We ran r²SCAN on cubic Co3Fe (Pm-3m) and found that its unscreened plasma energy of free electrons is 7.17 eV, its lowest plasmon is 11.94 eV, its plasmonic quality −ε1/ε2 at 633 nm is 0.46, its sunlight absorbed by an opaque piece is 32 %, its daylight through a 10 nm film is 22 % and its mean interband ε2 from 800 to 2500 nm is 29.
When Nb5In (P4/mmm) is calculated with r²SCAN, the elastic constant (C11) is 241 GPa, the elastic constant (C12) is 126 GPa, the elastic constant (C13) is 118 GPa, the elastic constant (C33) is 229 GPa, the elastic constant (C44) is 33.8 GPa and the elastic constant (C66) is 60.1 GPa.
When monoclinic C13H12N2O4 (P21) is calculated with r²SCAN+rVV10 shifted to the HSE06 gap, the refractive index at 589 nm (at 15° from a) is 1.62, the refractive index at 589 nm (at 18° from c) is 1.91 and the refractive index at 589 nm (along b) is 1.93.
We ran r²SCAN on orthorhombic Cu3La2Sn (Fmmm) and found that its field gradient Vzz (Sn) is -2.65 ×10²¹ V/m² and its field gradient's asymmetry (Sn) is 0.22.
We ran r²SCAN on CaMg2Rh (Cmcm) and found that its field gradient Vzz (Ca) is 3.26 ×10²¹ V/m², its field gradient's asymmetry (Ca) is 0.77, its quadrupole coupling size (Ca) is 3.21 MHz, its highest NQR line (Ca) is 0.645 MHz, its field gradient Vzz (Mg) is 1.28 ×10²¹ V/m² and its field gradient's asymmetry (Mg) is 0.61.
We ran r²SCAN on CaRh3ZnGa (P-6m2) and found that its reflectance (450 nm) is 56 %, its reflectance (550 nm) is 64 %, its reflectance (633 nm) is 69 % and its reflectance (650 nm) is 69 %.
When tetragonal Ca5Ga2Sb (I4/mcm) is calculated with r²SCAN, the plasma frequency is 1.63 eV, the rms Fermi velocity is 2.81 ×10⁵ m/s, the resistivity times mean free path is 56.7 ×10⁻¹⁶ Ω m², the lowest plasma frequency is 1.58 eV, the highest plasma frequency is 1.66 eV and the resistivity times mean free path along best axis is 55.6 ×10⁻¹⁶ Ω m².
We ran r²SCAN+rVV10 on orthorhombic MgSb2Zr (Imm2) and found that its unscreened plasma energy of free electrons is 2.33 eV, its least unscreened plasma energy over polarisations is 2.00 eV, its lowest plasmon is 15.47 eV, its sunlight absorbed by an opaque piece is 51 %, its daylight through a 10 nm film is 26 % and its width of hyperbolic range is 0.00 eV.
When orthorhombic BaGeSi (Pmmm) is calculated with r²SCAN, the colour CIELAB (L*) is 67, the colour CIELAB (a*) is -1, the colour CIELAB (b*) is -6 and the colour CIELAB (C*) is 6.
We ran r²SCAN+rVV10 on CeCu2Se3 (P21/m) and found that its formation energy is -0.94 eV per atom.
We ran r²SCAN on trigonal La2MgS3 (P-3m1) and found that its daylight through a 10 nm film is 77 %, its width of hyperbolic range is 0.98 eV and its mean interband ε2 from 800 to 2500 nm is 8.1.
When FrAlH2 (Cmcm) is calculated with r²SCAN shifted to the HSE06 gap, the calculated onset above band gap is 0.07 eV, the onset of direct absorption at 10 per μm is 1.48 eV and the efficiency of an ideal solar cell 0.5 μm thick by direct absorption is 31.0 %.